Relaxed structures from a DFT study of a C dangling bond (backed by three Si, a C adatom over a second-layer C) near the interface of SiO2 on the polar faces of 4H-SiC

They can include metastable forms and reference structures, such as a clean host or a free molecule. Learned potentials proposed many of the starting structures, and made any amorphous part.

A reaction's end (C91H9O64Si120, net moment 1 μB), relaxed in r2SCAN:
284
Lattice="11.0972 0 0 -0.4268 11.089 0 -0.8096 0.6209 25.9901" pbc="T T T"
C 4.058 4.635 0.495
C 4.931 1.633 0.642
C 3.168 7.626 0.62
C 7.958 1.041 0.732
C 0.97 5.301 0.722
C 6.156 6.862 0.694
C 8.273 9.028 0.697
C 10.848 0.112 0.758
C 1.883 2.383 0.753
C 10.01 3.052 0.779
C 7.031 3.89 0.772
C 9.182 6.067 0.809
C 0.181 8.29 0.797
C 5.302 9.816 0.778
C 2.315 10.561 0.752
Si 3.624 2.898 1.227
Si 2.752 5.853 1.164
Si 6.594 2.175 1.344
Si 5.736 5.13 1.287
Si 7.851 7.321 1.347
Si 4.876 8.085 1.327
Si 1.894 8.819 1.336
Si 7.031 10.322 1.267
Si 1.457 0.662 1.373
Si 0.603 3.579 1.378
Si 8.735 4.318 1.386
Si -0.227 6.586 1.429
Si 9.98 9.5 1.372
Si 4.032 11.043 1.357
Si 9.63 1.366 1.49
C 2.75 5.844 3.121
C 6.594 2.153 3.232
C 3.619 2.9 3.157
C 5.728 5.112 3.19
C 7.874 7.32 3.23
C 4.878 8.072 3.212
C 1.904 8.806 3.225
C 7.033 10.313 3.189
C 4.035 11.037 3.236
C 1.466 0.67 3.253
C 9.6 1.39 3.325
C 0.616 3.611 3.257
C 8.734 4.358 3.26
C -0.223 6.573 3.284
C 9.997 9.523 3.254
Si 3.183 1.179 3.849
Si 5.31 3.388 3.839
Si 2.338 4.127 3.816
Si 4.45 6.341 3.82
Si 1.495 7.073 3.846
Si 6.592 8.572 3.834
Si 6.171 0.432 3.859
Si 0.208 1.897 3.916
Si 8.298 2.635 3.889
Si 10.443 4.846 3.889
Si 7.437 5.595 3.853
Si 9.58 7.806 3.885
Si 3.607 9.307 3.858
Si 0.617 10.027 3.873
Si 8.725 10.754 3.896
C 5.314 3.383 5.742
C 2.34 4.127 5.729
C 7.444 5.598 5.748
C 4.458 6.343 5.727
C 1.491 7.075 5.743
C 6.593 8.568 5.737
C 6.172 0.424 5.756
C 3.183 1.174 5.752
C 0.199 1.9 5.791
C 8.298 2.637 5.772
C 10.441 4.853 5.77
C 9.584 7.811 5.769
C 3.61 9.305 5.751
C 0.62 10.031 5.767
C 8.724 10.762 5.779
Si 1.479 0.67 6.397
Si 9.579 1.404 6.394
Si 6.589 2.146 6.386
Si 3.612 2.895 6.377
Si 0.635 3.631 6.383
Si 8.729 4.365 6.381
Si 5.735 5.11 6.368
Si 2.763 5.847 6.375
Si -0.22 6.582 6.375
Si 7.867 7.329 6.369
Si 4.887 8.069 6.368
Si 1.909 8.801 6.381
Si 10.008 9.538 6.397
Si 7.017 10.282 6.397
Si 4.037 11.028 6.383
C 7.867 7.333 8.25
C 1.476 0.673 8.285
C 9.577 1.407 8.272
C 6.588 2.142 8.277
C 3.613 2.889 8.271
C 0.637 3.632 8.265
C 8.735 4.365 8.261
C 5.738 5.11 8.259
C 2.762 5.848 8.269
C -0.218 6.589 8.255
C 4.89 8.069 8.263
C 1.91 8.804 8.268
C 10.008 9.546 8.281
C 7.017 10.285 8.29
C 4.037 11.025 8.278
Si 7.877 0.923 8.926
Si 4.883 1.657 8.928
Si 1.91 2.403 8.911
Si 10.029 3.124 8.885
Si 7.018 3.87 8.881
Si 4.034 4.611 8.906
Si 1.057 5.353 8.903
Si 9.159 6.108 8.856
Si 6.165 6.837 8.895
Si 3.19 7.573 8.909
Si 0.2 8.316 8.891
Si 8.297 9.048 8.912
Si 5.31 9.79 8.92
Si 2.332 10.531 8.908
Si -0.668 11.277 8.914
C 9.163 6.115 10.719
C 7.878 0.926 10.837
C 4.879 1.654 10.845
C 1.911 2.407 10.806
C 10.043 3.117 10.766
C 7.028 3.866 10.758
C 4.034 4.608 10.803
C 1.06 5.354 10.804
C 6.163 6.835 10.791
C 3.195 7.578 10.815
C 0.199 8.323 10.771
C 8.294 9.043 10.812
C 5.31 9.79 10.826
C 2.327 10.536 10.795
C -0.677 11.288 10.811
Si 8.766 4.377 11.28
Si 1.468 0.683 11.408
Si 0.632 3.625 11.444
Si 5.755 5.097 11.388
Si 2.77 5.851 11.442
Si -0.237 6.596 11.367
Si 7.874 7.296 11.416
Si 1.901 8.816 11.411
Si 10.012 9.552 11.403
Si 9.577 1.438 11.486
Si 6.594 2.16 11.451
Si 3.6 2.897 11.475
Si 4.9 8.068 11.467
Si 7.02 10.282 11.452
Si 4.021 11.005 11.472
C 8.831 4.387 13.072
C 5.765 5.077 13.246
C -0.24 6.597 13.231
C 1.461 0.687 13.265
C 2.787 5.87 13.346
C 7.879 7.259 13.323
C 1.887 8.823 13.285
C 10.009 9.56 13.275
C 7.017 10.283 13.342
C 6.577 2.162 13.354
C 3.58 2.905 13.415
C 0.632 3.629 13.366
C 4.915 8.063 13.412
C 4.011 10.983 13.394
C 9.56 1.468 13.488
Si 9.595 7.81 13.84
Si 10.442 4.888 13.857
Si 7.52 5.426 13.87
Si 4.54 6.307 13.922
Si 1.442 7.104 13.872
Si 0.614 10.055 13.889
Si 6.152 0.426 13.959
Si 3.155 1.149 13.952
Si 0.223 1.9 14.005
Si 8.249 2.851 13.954
Si 5.307 3.404 13.952
Si 2.298 4.186 14.019
Si 6.653 8.534 13.981
Si 3.555 9.228 14.035
Si 8.726 10.778 13.953
C 7.83 4.166 15.29
H 1.251 7.157 15.315
O -0.642 4.904 15.503
O 9.536 7.907 15.485
O 0.668 10.225 15.536
O 6.047 0.437 15.577
O 2.964 1.03 15.586
O 5.294 3.588 15.598
O 2.139 4.425 15.643
O 4.789 6.17 15.554
O 6.985 8.559 15.616
O 8.745 10.495 15.581
O 0.446 1.683 15.662
O 3.321 8.943 15.653
H 9.987 5.608 15.965
Si 8.489 8.986 16.142
Si 1.538 0.557 16.224
H 7.885 4.194 16.367
Si 5.133 4.91 16.531
Si 6.198 0.723 17.145
H 10.418 1.796 17.118
Si 2.377 5.124 17.09
O 2.383 6.746 17.068
Si 3.053 8.229 17.105
O 7.427 1.753 17.327
O 3.865 4.646 17.499
O 6.256 5.25 17.647
O 8.763 8.933 17.707
O 4.863 1.427 17.752
O 4.511 8.142 17.792
O 6.052 10.372 17.847
O 1.229 11.505 17.825
O 10.003 1.507 17.943
O 2.071 9.096 18.059
O 1.457 4.553 18.296
Si 8.595 2.129 18.381
O 8.709 3.754 18.496
Si 5.556 9.037 18.628
O 8.939 6.457 18.677
Si 8.381 7.963 18.939
Si 1.466 10.318 18.935
O 6.768 8.045 19.034
Si 4.538 2.196 19.146
Si 5.862 5.018 19.247
O 2.976 2.591 19.265
O 5.478 3.46 19.414
Si 8.689 5.052 19.469
Si 1.86 3.692 19.628
O 0.045 10.014 19.635
H 4.831 5.922 19.741
O 8.15 1.434 19.774
O 4.841 9.536 19.975
O 7.217 5.211 20.12
O 0.513 2.978 20.183
O 2.49 10.646 20.169
O 4.946 1.147 20.298
O 9.044 8.558 20.273
O 9.787 4.847 20.629
Si 4.045 10.744 20.671
O 2.412 4.65 20.847
Si 10.081 9.677 20.807
Si 8.658 1.15 21.276
Si -0.525 3.585 21.284
O 9.233 10.962 21.305
O 9.518 2.455 21.725
O 1.047 6.694 21.744
O -0.229 9.022 22.064
O 7.338 0.921 22.206
Si 1.645 5.24 22.156
O 4.514 10.645 22.221
O 0.403 4.21 22.481
Si 0.196 7.635 22.75
Si 5.611 11.51 23.063
O 9.966 6.796 23.198
O 2.533 5.495 23.487
O 5.207 1.557 23.824
O 1.148 7.914 24.038
O 8.831 4.463 24.095
O 4.121 3.7 24.223
O 9.763 2.035 24.315
O 5.076 5.993 24.302
O 3.937 8.187 24.265
O 6.679 8.245 24.275
O 2.383 10.119 24.329
O 8.705 10.379 24.329
O 6.155 10.649 24.305
O -0.004 11.239 24.329
O 2.615 1.59 24.365
Si 9.59 5.879 24.468
Si 3.677 5.175 24.596
Si 4.073 2.203 24.747
Si 5.32 7.514 24.816
Si 2.441 8.564 24.761
Si 7.314 9.67 24.833
Si 1.495 11.322 24.9
Si 9.629 11.628 24.884
Si 8.794 3.125 25.042
O 7.441 2.143 25.321
O -0.093 5.666 25.281
O 8.549 6.766 25.35
H 0.991 3.016 25.648
H 6.253 4.497 25.668
H -0.65 8.864 25.691
H 4.461 10.448 25.676

A reaction's end (C91H9O64Si120, net moment 1 μB), relaxed in r2SCAN:
284
Lattice="11.0972 0 0 -0.4268 11.089 0 -0.8096 0.6209 25.9901" pbc="T T T"
C 4.06 4.633 0.499
C 4.933 1.632 0.639
C 3.169 7.623 0.621
C 7.96 1.04 0.73
C 0.971 5.299 0.722
C 6.157 6.861 0.694
C 8.275 9.026 0.694
C 10.85 0.109 0.757
C 1.885 2.38 0.752
C 10.012 3.05 0.779
C 7.032 3.888 0.772
C 9.183 6.065 0.807
C 0.182 8.286 0.797
C 5.304 9.813 0.775
C 2.317 10.558 0.751
Si 3.625 2.896 1.227
Si 2.753 5.851 1.166
Si 6.595 2.173 1.342
Si 5.737 5.128 1.289
Si 7.853 7.319 1.345
Si 4.877 8.082 1.327
Si 1.894 8.816 1.336
Si 7.033 10.319 1.265
Si 1.458 0.659 1.372
Si 0.604 3.577 1.377
Si 8.737 4.316 1.385
Si -0.227 6.582 1.429
Si 9.982 9.497 1.371
Si 4.034 11.04 1.353
Si 9.632 1.363 1.489
C 2.749 5.84 3.123
C 6.593 2.149 3.23
C 3.619 2.896 3.157
C 5.728 5.108 3.191
C 7.874 7.315 3.229
C 4.878 8.068 3.212
C 1.904 8.801 3.225
C 7.033 10.309 3.188
C 4.034 11.033 3.233
C 1.466 0.666 3.253
C 9.6 1.386 3.325
C 0.616 3.606 3.257
C 8.734 4.353 3.259
C -0.224 6.568 3.284
C 9.998 9.518 3.254
Si 3.183 1.175 3.848
Si 5.309 3.384 3.838
Si 2.337 4.122 3.818
Si 4.448 6.336 3.821
Si 1.494 7.068 3.847
Si 6.592 8.567 3.833
Si 6.17 0.427 3.856
Si 0.208 1.893 3.916
Si 8.297 2.63 3.888
Si 10.443 4.841 3.89
Si 7.437 5.591 3.853
Si 9.58 7.8 3.885
Si 3.606 9.303 3.858
Si 0.618 10.023 3.872
Si 8.725 10.75 3.895
C 5.311 3.378 5.741
C 2.337 4.12 5.732
C 7.441 5.591 5.747
C 4.453 6.337 5.728
C 1.488 7.069 5.745
C 6.591 8.56 5.735
C 6.169 0.417 5.751
C 3.183 1.168 5.75
C 0.198 1.895 5.792
C 8.295 2.63 5.771
C 10.439 4.846 5.771
C 9.582 7.803 5.768
C 3.607 9.299 5.752
C 0.62 10.026 5.766
C 8.724 10.756 5.778
Si 1.481 0.665 6.395
Si 9.578 1.398 6.393
Si 6.584 2.139 6.381
Si 3.609 2.888 6.38
Si 0.632 3.624 6.387
Si 8.725 4.358 6.38
Si 5.73 5.105 6.366
Si 2.758 5.84 6.378
Si -0.223 6.574 6.377
Si 7.866 7.321 6.369
Si 4.884 8.062 6.367
Si 1.905 8.794 6.383
Si 10.01 9.529 6.393
Si 7.014 10.276 6.391
Si 4.035 11.022 6.382
C 1.479 0.667 8.283
C 9.577 1.399 8.272
C 6.582 2.133 8.27
C 3.609 2.881 8.276
C 0.631 3.624 8.272
C 8.728 4.356 8.26
C 5.73 5.104 8.255
C 2.754 5.839 8.274
C -0.223 6.576 8.259
C 7.866 7.324 8.251
C 4.886 8.06 8.261
C 1.904 8.793 8.273
C 10.011 9.533 8.274
C 7.012 10.278 8.28
C 4.034 11.017 8.278
Si 7.871 0.914 8.916
Si 4.879 1.648 8.93
Si 1.906 2.397 8.92
Si 10.021 3.12 8.89
Si 7.006 3.861 8.871
Si 4.028 4.604 8.911
Si 1.049 5.343 8.915
Si 9.156 6.095 8.863
Si 6.162 6.828 8.895
Si 3.187 7.562 8.911
Si 0.195 8.298 8.899
Si 8.296 9.046 8.898
Si 5.307 9.78 8.916
Si 2.33 10.52 8.908
Si -0.663 11.263 8.901
C 7.005 3.852 10.741
C 9.153 6.094 10.73
C 7.875 0.918 10.825
C 1.903 2.403 10.823
C 10.022 3.118 10.777
C 4.028 4.603 10.806
C 1.047 5.34 10.824
C 6.164 6.827 10.789
C 3.191 7.564 10.816
C 0.192 8.291 10.789
C 8.296 9.049 10.785
C 5.308 9.78 10.821
C 2.326 10.521 10.796
C -0.663 11.268 10.787
C 4.875 1.643 10.853
Si 8.716 4.366 11.287
Si 1.472 0.671 11.404
Si 9.592 1.41 11.441
Si 6.593 2.155 11.445
Si 5.755 5.088 11.395
Si 2.761 5.838 11.446
Si -0.258 6.56 11.409
Si 7.881 7.307 11.395
Si 1.898 8.797 11.412
Si 10.012 9.538 11.39
Si 7.019 10.275 11.435
Si 3.601 2.896 11.487
Si 0.608 3.618 11.466
Si 4.899 8.056 11.464
Si 4.02 10.992 11.472
C 8.717 4.367 13.054
C 5.762 5.069 13.248
C 1.477 0.671 13.263
C 2.772 5.853 13.346
C -0.273 6.548 13.313
C 7.906 7.313 13.263
C 1.884 8.799 13.285
C 10.024 9.55 13.264
C 7.017 10.28 13.326
C 9.607 1.41 13.398
C 6.589 2.152 13.374
C 3.591 2.901 13.439
C 0.598 3.611 13.416
C 4.916 8.051 13.409
C 4.014 10.97 13.396
Si 8.321 2.702 13.841
Si 9.589 7.819 13.84
Si 10.347 4.826 13.907
Si 4.525 6.295 13.925
Si 1.439 7.083 13.894
Si 0.624 10.04 13.886
Si 8.735 10.753 13.919
Si 6.154 0.407 13.965
Si 3.164 1.14 13.956
Si 0.234 1.863 13.997
Si 5.335 3.414 13.962
Si 2.291 4.175 14.039
Si 7.442 5.604 14
Si 6.657 8.533 13.97
Si 3.557 9.211 14.034
C 8.727 4.314 14.728
H 1.317 7.179 15.338
O 9.533 7.945 15.488
O 0.676 10.205 15.535
O 6.057 0.42 15.581
O 2.96 1.025 15.589
O 5.473 3.629 15.595
O 4.692 6.162 15.558
O 6.985 8.596 15.605
O 8.751 10.525 15.558
O 0.426 1.647 15.657
O 2.138 4.402 15.658
O 3.325 8.941 15.653
Si 8.48 9.025 16.138
Si 1.54 0.539 16.224
O -0.214 5.565 16.309
H -0.666 6.424 16.366
Si 5.173 4.934 16.518
H 10.315 4.958 16.802
Si 6.221 0.743 17.142
H 10.39 1.694 17.064
Si 2.392 5.123 17.099
O 2.423 6.746 17.108
Si 3.08 8.231 17.111
O 7.445 1.786 17.301
O 3.894 4.614 17.466
O 6.286 5.294 17.635
O 4.882 1.447 17.738
O 8.77 8.97 17.701
O 4.548 8.171 17.778
O 1.232 11.504 17.825
O 10.01 1.511 17.936
O 6.087 10.404 17.869
O 2.102 9.105 18.066
Si 8.613 2.174 18.35
O 1.509 4.536 18.328
O 8.781 3.805 18.419
Si 5.582 9.058 18.63
O 8.978 6.493 18.67
Si 8.4 7.993 18.934
Si 1.492 10.326 18.939
O 6.79 8.061 19.034
Si 4.579 2.208 19.143
Si 5.897 5.033 19.226
O 3.02 2.586 19.31
O 5.52 3.472 19.395
Si 8.727 5.074 19.438
O 0.075 10.018 19.647
Si 1.903 3.687 19.662
H 4.864 5.927 19.739
O 8.165 1.529 19.768
O 4.857 9.536 19.98
O 7.258 5.212 20.094
O 0.553 2.972 20.212
O 2.52 10.674 20.164
O 5.008 1.146 20.277
O 9.058 8.586 20.27
O 9.825 4.85 20.595
Si 4.074 10.758 20.665
Si 10.093 9.703 20.808
O 2.438 4.661 20.876
Si 8.668 1.191 21.263
Si -0.501 3.599 21.286
O 9.24 10.999 21.27
O 9.535 2.482 21.738
O 1.053 6.717 21.746
O -0.239 9.042 22.076
O 7.352 0.944 22.195
Si 1.654 5.265 22.168
O 4.529 10.666 22.218
O 0.408 4.24 22.488
Si 0.191 7.65 22.753
Si 5.628 11.53 23.058
O 9.965 6.801 23.196
O 2.533 5.525 23.504
O 5.221 1.575 23.822
O 1.137 7.925 24.045
O 8.834 4.463 24.095
O 4.101 3.703 24.216
O 9.767 2.034 24.317
O 5.083 5.989 24.308
O 3.935 8.179 24.264
O 6.675 8.25 24.274
O 2.391 10.117 24.33
O 8.712 10.375 24.327
O 6.169 10.662 24.297
O 0.001 11.239 24.327
O 2.622 1.583 24.361
Si 9.592 5.881 24.466
Si 3.678 5.18 24.602
Si 4.075 2.206 24.743
Si 5.321 7.513 24.816
Si 2.441 8.561 24.762
Si 7.317 9.673 24.83
Si 1.5 11.319 24.898
Si 9.634 11.626 24.883
Si 8.798 3.124 25.042
O 7.445 2.143 25.321
O -0.092 5.667 25.28
O 8.549 6.766 25.348
H 0.993 3.013 25.647
H 6.254 4.497 25.667
H -0.649 8.86 25.692
H 4.464 10.444 25.673

A reaction's end (C91H9O64Si120, net moment 1 μB), relaxed in r2SCAN:
284
Lattice="11.0972 0 0 -0.4268 11.089 0 -0.8096 0.6209 25.9901" pbc="T T T"
C 4.073 4.629 0.495
C 4.942 1.628 0.642
C 3.184 7.621 0.617
C 7.972 1.035 0.727
C 1.897 2.379 0.749
C 0.984 5.297 0.72
C 6.17 6.857 0.691
C 8.285 9.021 0.693
C 2.328 10.556 0.748
C 10.861 0.108 0.752
C 10.024 3.048 0.775
C 7.045 3.885 0.768
C 9.194 6.061 0.811
C 0.194 8.284 0.791
C 5.314 9.811 0.776
Si 3.637 2.894 1.226
Si 2.767 5.849 1.16
Si 6.607 2.17 1.338
Si 5.751 5.125 1.285
Si 7.864 7.316 1.345
Si 4.89 8.08 1.323
Si 1.907 8.814 1.33
Si 7.044 10.316 1.262
Si 1.47 0.657 1.367
Si 0.617 3.575 1.373
Si 8.748 4.312 1.384
Si -0.214 6.581 1.426
Si 9.993 9.495 1.366
Si 4.044 11.038 1.354
Si 9.644 1.361 1.485
C 2.765 5.841 3.116
C 1.48 0.666 3.248
C 6.608 2.149 3.226
C 3.633 2.896 3.154
C 5.743 5.108 3.186
C 7.888 7.316 3.227
C 4.892 8.068 3.208
C 1.918 8.802 3.219
C 10.012 9.519 3.248
C 7.047 10.31 3.184
C 4.048 11.033 3.232
C 9.614 1.386 3.32
C 0.63 3.607 3.252
C 8.748 4.353 3.256
C -0.209 6.57 3.279
Si 3.197 1.176 3.845
Si 5.324 3.385 3.834
Si 2.352 4.123 3.811
Si 7.452 5.592 3.849
Si 4.464 6.338 3.815
Si 1.51 7.07 3.84
Si 6.606 8.569 3.83
Si 6.185 0.428 3.854
Si 0.222 1.894 3.91
Si 8.311 2.631 3.884
Si 10.458 4.842 3.884
Si 9.594 7.803 3.88
Si 3.62 9.304 3.853
Si 0.631 10.024 3.867
Si 8.739 10.751 3.889
C 6.186 0.421 5.749
C 3.198 1.172 5.747
C 5.33 3.381 5.736
C 2.355 4.125 5.723
C 7.458 5.596 5.742
C 4.473 6.341 5.721
C 1.507 7.073 5.737
C 6.607 8.566 5.731
C 3.624 9.303 5.747
C 0.214 1.897 5.785
C 8.312 2.634 5.766
C 10.456 4.85 5.763
C 9.598 7.809 5.762
C 0.635 10.029 5.76
C 8.738 10.759 5.772
Si 1.495 0.667 6.39
Si 9.594 1.4 6.385
Si 6.603 2.143 6.379
Si 3.627 2.893 6.371
Si 0.651 3.628 6.375
Si 8.743 4.363 6.373
Si 5.749 5.109 6.361
Si 2.779 5.845 6.369
Si -0.204 6.58 6.366
Si 7.881 7.328 6.362
Si 4.901 8.067 6.363
Si 1.924 8.799 6.375
Si 10.023 9.535 6.389
Si 7.031 10.28 6.39
Si 4.052 11.026 6.378
C -0.201 6.588 8.244
C 7.881 7.334 8.241
C 1.493 0.671 8.277
C 9.592 1.403 8.261
C 6.602 2.14 8.268
C 3.63 2.889 8.264
C 0.654 3.63 8.255
C 8.749 4.364 8.251
C 5.751 5.111 8.25
C 2.779 5.847 8.262
C 4.904 8.069 8.258
C 1.926 8.803 8.262
C 10.023 9.545 8.272
C 7.031 10.284 8.283
C 4.052 11.024 8.273
Si 9.175 6.11 8.842
Si 7.891 0.922 8.918
Si 4.898 1.656 8.925
Si 1.928 2.401 8.902
Si 10.045 3.121 8.87
Si 7.028 3.869 8.867
Si 4.05 4.611 8.902
Si 1.073 5.353 8.893
Si 6.18 6.836 8.889
Si 3.205 7.572 8.903
Si 0.215 8.316 8.882
Si 8.312 9.05 8.904
Si 5.325 9.79 8.917
Si 2.349 10.529 8.902
Si -0.651 11.274 8.903
C 10.059 3.115 10.746
C 7.034 3.865 10.74
C 9.179 6.118 10.7
C 7.893 0.926 10.828
C 4.893 1.655 10.844
C 1.931 2.405 10.795
C 4.051 4.61 10.802
C 1.076 5.354 10.791
C 6.179 6.836 10.785
C 3.21 7.578 10.81
C 0.215 8.324 10.762
C 8.309 9.048 10.803
C 5.326 9.792 10.824
C 2.345 10.535 10.79
C -0.657 11.286 10.798
Si 8.773 4.375 11.24
Si 1.487 0.683 11.397
Si 6.61 2.161 11.443
Si 0.649 3.622 11.422
Si 5.773 5.099 11.386
Si 2.784 5.851 11.435
Si -0.222 6.595 11.354
Si 7.892 7.302 11.401
Si 1.916 8.816 11.406
Si 10.028 9.553 11.394
Si 9.597 1.433 11.466
Si 3.616 2.901 11.476
Si 4.915 8.069 11.463
Si 7.035 10.285 11.45
Si 4.037 11.007 11.472
C 8.825 4.381 13.02
C -0.224 6.597 13.215
C 1.482 0.687 13.254
C 6.601 2.165 13.349
C 0.649 3.621 13.331
C 5.789 5.086 13.25
C 2.8 5.872 13.34
C 7.901 7.272 13.302
C 1.901 8.824 13.282
C 10.027 9.561 13.266
C 7.03 10.287 13.346
C 3.6 2.915 13.43
C 4.928 8.066 13.409
C 4.027 10.988 13.4
C 9.585 1.455 13.457
Si 10.438 4.876 13.821
Si 7.557 5.449 13.847
Si 9.617 7.81 13.836
Si 8.296 2.835 13.909
Si 4.552 6.31 13.915
Si 1.452 7.104 13.863
Si 0.627 10.059 13.881
Si 6.168 0.436 13.967
Si 3.168 1.154 13.956
Si 0.241 1.899 13.976
Si 5.34 3.412 13.956
Si 2.295 4.193 14.011
Si 6.67 8.534 13.974
Si 3.567 9.232 14.032
Si 8.744 10.771 13.954
C 8.006 4.174 15.252
H 10.389 4.928 15.297
H 1.25 7.15 15.305
O 9.557 7.918 15.472
O 0.666 10.239 15.527
O 6.058 0.494 15.586
O 2.955 1.041 15.589
O 0.441 1.704 15.638
O 5.351 3.603 15.605
O 2.039 4.469 15.631
O 4.779 6.171 15.554
O 6.997 8.545 15.61
O 8.752 10.487 15.586
O 3.325 8.956 15.651
Si 8.502 8.97 16.141
Si 1.52 0.575 16.217
O 8.355 4.192 16.526
Si 5.109 4.912 16.528
H 7.83 4.831 17.041
H 10.319 1.951 17.065
Si 2.345 5.148 17.08
O 2.381 6.766 17.066
Si 3.044 8.252 17.104
Si 6.156 0.757 17.166
O 7.363 1.788 17.425
O 3.825 4.62 17.458
O 6.211 5.273 17.68
O 8.756 8.87 17.71
O 1.622 0.431 17.819
O 4.803 1.448 17.76
O 4.497 8.15 17.799
O 6.005 10.39 17.837
O 9.975 1.669 17.921
O 2.061 9.12 18.055
O 1.432 4.6 18.298
Si 8.545 2.133 18.471
Si 5.524 9.065 18.635
O 8.841 6.422 18.829
O 8.561 3.689 18.932
Si 1.439 10.336 18.929
Si 8.345 7.967 18.983
O 6.734 8.085 19.063
Si 4.461 2.22 19.15
O 2.889 2.594 19.259
Si 5.756 5.062 19.29
O 5.379 3.502 19.432
Si 1.797 3.722 19.629
O 0.017 10.025 19.625
Si 8.557 5.085 19.729
H 4.684 5.966 19.681
O 8.201 1.231 19.777
O 4.795 9.569 19.971
O 0.402 3.095 20.168
O 2.451 10.67 20.174
O 4.889 1.183 20.309
O 7.039 5.313 20.254
O 9.013 8.602 20.297
Si 4.005 10.773 20.677
Si 10.092 9.679 20.831
O 2.401 4.625 20.863
O 9.663 4.938 20.889
Si 8.672 1.099 21.307
Si -0.589 3.623 21.352
O 9.297 10.958 21.419
O 9.469 2.454 21.723
O 1.045 6.654 21.755
O -0.183 8.995 22.045
O 7.336 0.888 22.218
Si 1.645 5.207 22.182
O 4.488 10.66 22.222
O 0.412 4.174 22.53
Si 0.214 7.616 22.755
Si 5.605 11.493 23.069
O 9.971 6.81 23.214
O 2.544 5.481 23.499
O 5.222 1.548 23.84
O 1.172 7.898 24.036
O 8.847 4.456 24.09
O 4.138 3.692 24.223
O 9.782 2.032 24.31
O 5.09 5.986 24.301
O 3.956 8.184 24.261
O 6.699 8.229 24.272
O 2.395 10.112 24.325
O 8.707 10.379 24.328
O 6.146 10.619 24.304
O 0.006 11.226 24.326
O 2.625 1.583 24.362
Si 9.599 5.874 24.471
Si 3.694 5.165 24.601
Si 4.082 2.196 24.751
Si 5.337 7.506 24.813
Si 2.46 8.557 24.758
Si 7.322 9.66 24.831
Si 1.507 11.315 24.896
Si 9.641 11.623 24.879
Si 8.81 3.118 25.038
O 7.46 2.132 25.316
O -0.081 5.66 25.279
O 8.554 6.753 25.353
H 1.006 3.013 25.644
H 6.269 4.493 25.663
H -0.636 8.858 25.685
H 4.472 10.443 25.674
